Computed values

monoclinic Li2CaCd2Te4 (C2/m, #12)
functional: evGW0@PBEsol
computed band gap: 2.27 eV